At the DFT (PBEsol) level, L12 MnPt3 shows an intrinsic resistivity at 300 K of 8 μΩ-cm.

At the DFT (r2SCAN) level, Zr2Mo2C3 [C2/m, No. 12] shows an intrinsic resistivity at 300 K of 32 μΩ-cm.

At the DFT (r2SCAN) level, MoPt [Pmma] shows an intrinsic resistivity at 300 K of 18 μΩ-cm.

According to DFT (r2SCAN), YPt5Sb [P4/mmm, No. 123] has an intrinsic resistivity at 300 K of 17 μΩ-cm.

At the DFT (r2SCAN) level, Sm2InGe2 [P4/mbm, No. 127] shows an intrinsic resistivity at 300 K of 51 μΩ-cm.

According to DFT (r2SCAN), Ti2ZnGa3 [Cmmm, No. 65] has an intrinsic resistivity at 300 K of 15 μΩ-cm.

According to DFT (r2SCAN), Ca2N [R-3m, No. 166] has an intrinsic resistivity at 300 K of 10 μΩ-cm.

At the DFT (r2SCAN) level, Ti8CN7 [Fm-3m] shows an intrinsic resistivity at 300 K of 21 μΩ-cm.

According to PBEsol + spin-orbit coupling, Pt5TlSi [P4/mmm, No. 123] has an intrinsic resistivity at 300 K of 27 μΩ-cm.

At the PBEsol + spin-orbit coupling level, Ca3PtAl3Ge2 [P-62m, No. 189] shows an intrinsic resistivity at 300 K of 31 μΩ-cm.

At the DFT (r2SCAN) level, SrAg2 [Imma, No. 74] shows an intrinsic resistivity at 300 K of 10 μΩ-cm.

According to PBEsol + spin-orbit coupling, W2CoB2 [Immm] has an intrinsic resistivity at 300 K of 20 μΩ-cm.

At the DFT (r2SCAN) level, WRu3 [P63/mmc, No. 194] shows an intrinsic resistivity at 300 K of 28 μΩ-cm.

At the DFT (r2SCAN) level, Y2NiZn [P21/m, No. 11] shows an intrinsic resistivity at 300 K of 68 μΩ-cm.

At the DFT (PBEsol) level, Co3Ru [P-6m2, No. 187] shows an intrinsic resistivity at 300 K of 16 μΩ-cm.

Experiment gives Co (hexagonal, P63/mmc) a resistivity of 6.24 μΩ cm (298 K). According to DFT (PBEsol), dhcp Co has an intrinsic resistivity at 300 K of 3 μΩ-cm.

According to DFT (r2SCAN), ordered Hf0.5Ti0.5N [I41/amd, No. 141] has an intrinsic resistivity at 300 K of 26 μΩ-cm.

When In (I4/mmm) is measured, the resistivity is 8 μΩ cm (body-centered tetragonal, 273 K). According to DFT (r2SCAN), In [I4/mmm] has an intrinsic resistivity at 300 K of 10 μΩ-cm.

At the DFT (r2SCAN) level, BaAuSn3 [I4mm, No. 107] shows an intrinsic resistivity at 300 K of 20 μΩ-cm.

Experimentally, AuIn2 (Fm-3m) has a resistivity of 6.3 μΩ cm (273 K). According to PBEsol + spin-orbit coupling, AuIn2 [Fm-3m, No. 225] has an intrinsic resistivity at 300 K of 9 μΩ-cm.

According to DFT (r2SCAN), ullmannite-type NiSbSe has an intrinsic resistivity at 300 K of 31 μΩ-cm.

At the DFT (r2SCAN) level, LaNi2B2C [I4/mmm, No. 139] shows an intrinsic resistivity at 300 K of 17 μΩ-cm.

At the DFT (r2SCAN) level, ErOs2Si2 [I4/mmm, No. 139] shows an intrinsic resistivity at 300 K of 18 μΩ-cm.

At the DFT (r2SCAN) level, SmPdIn [P-62m, No. 189] shows an intrinsic resistivity at 300 K of 69 μΩ-cm.